Ge3Si3N8 (space group Cc) | MACE-MPA-0 (machine-learned potential) | E_form -0.63 eV per atom